First-principles data

SnPbSSe, neutral Sn on the Pb site (SnPb) in a sheet, periodic cell with 36 atoms by DFT (PBE) (remark: doubtful) → VBM depth below vacuum 4.51 eV